When a Hf atom (in Cl3Hf; bonded to 3 Cl, and to 2 O of the surface) of the adsorbed product of the step O-H* + HfCl4 → O-HfCl3* + HCl on a-HfO₂ with OH coverage of 6.7 nm⁻² (coverage 0.84 per nm²) is calculated with HSE06 ΔSCF on r2SCAN+rVV10 geometries (remark: its lab check passed, but had no case like this; one small patch, and a learned potential made the glass; its calibration, in a metal, may not carry over; the product may have lower forms; less sure for a transition metal in a compound), the Hf 4f7/2 binding energy (referenced to the vacuum level of the adsorbate-free surface, calibrated to one measured line) is 21.22 eV.

When a Hf atom (bonded to 4 I, and to 2 O of the surface) of intact adsorbed HfI4 on amorphous SiO₂ surface at a coverage of 4.1 Si-CH₃ groups per nm² (coverage 0.69 per nm²) is calculated with PBEsol ΔSCF on r2SCAN+rVV10 geometries (remark: its lab check passed, but had no case like this; one small patch, and a learned potential made the glass; its calibration, in a metal, may not carry over; at best metastable, as a reacted form is lower; less sure for a transition metal in a compound), the Hf 4f7/2 binding energy (referenced to the vacuum level of the adsorbate-free surface, calibrated to one measured line) is 21.40 eV.